Computed values

formula  symmetry  theory  elastic constant C44 [GPa]  ν (Hill average)  polycrystalline longitudinal sound velocity [km/s]  aggregate shear-wave velocity VS [km/s]  Debye temperature derived from elastic moduli [K]
MgPb4S5  R-3m  MACE-MPA-0 (machine-learned potential)  37.17  0.304  3.574  1.895  214.9